Calculated properties

Compound; Symmetry; System; Functional; Work function Φ [eV]
MgZr8; Cmcm; (331) surface; DFT (PBEsol); 3.87
Ag1 Al5 Sc1; P4/mmm; (111) surface plane; DFT (r2SCAN); 4.17
HfZr2O; Pnna; (001) surface; r²SCAN+rVV10; 3.11
Ga1 In1 O2; R-3m; (0001) surface plane; r²SCAN+rVV10; 4.05